DFT results

Formula & Symmetry & System & Theory & Remark & Anisotropic component (A∥ − A_iso)/2 of the ⁹¹Zr hyperfine tensor [MHz] \\
\hline
HfZrO4 & Pc & Al on Zr's site next to interstitial H, polar orthorhombic phase, Hf and Zr in alternate (001) planes, charge -1, spin 1/2, about C1 symmetry, nucleus: Zr with 7 O at 2.09 to 2.48 Å, with the most spin & DD-PBE0 on HSE06 geometries & hardly checked against measurements for such a metal; this charge is never the stable one; the orbital term is left out, and may be large; the isotropic part lacks core polarization & -13.0 \\